Computed values

compound, symmetry, case, theory, density of states within about 0.4 eV of the Fermi level [states/eV per atom]
AgCu2Al2, P4/mbm, "neutral Cu vacancy, 40-atom cell", BLYP, 0.257